DFT results

DFT-PBEsol run on Zr3O2, (10-11)-oriented film, slab thickness of about 12 Å finished: work function = 2.95 eV
DFT-r2SCAN run on PdAu2 (space group #166) finished: E_form = -0.06 eV per atom
r2SCAN+rVV10 run on Rh4NiIn5 (space group #123) finished: electronic DOS in a window of about ±0.2 eV centered on the Fermi energy = 0.417 states/eV per atom
EAM (force field) run on CoNiCu2 (space group #156) finished: elastic tensor component C44 = 45.14 GPa, Voigt-Reuss-Hill Poisson ratio ν_VRH = 0.314